## BaSrLa2I10 (space group C2, monoclinic)
PET-OMat-S (machine-learned potential) results
remark: doubtful: the cell and its end members may not have kept one structure
energy of mixing ΔE_mix (reference states: BaLaI5 and SrLaI5, both in space group C2/c): 1.058 meV atom⁻¹